First-principles data

Compound	System	Functional	Remark	Average Bader charge on the bonded Si neighbours prior to recoil [e]
initially bare Si(100), with buckled dimers (p(2×2)), then modified (added HF: 6.8 per nm²)	recoil ejection of H from the surface, kick along the outward normal to the H atom, which has 1 H-Si bond to the surface and lies 1.88 Å below the highest atom, 1.18 nm² cell at 0 K	r2SCAN	Bader's method divides the host's own bonds unreliably	0.71